Calculated properties

Compound & Symmetry & System & Functional & Remark & Maximum B–As bond length at peak stress (bonds as defined in the unstrained crystal) [Å] \\
\hline
gallium monoarsenide & F-43m, cubic & ordered alloy with B substituting for 1 of 8 Ga atoms, neutral Ga7BAs8 cell of symmetry F-43m, in tension along [111], other stresses relaxed & r2SCAN & the structure may change to another form before the highest stress & 3.64 \\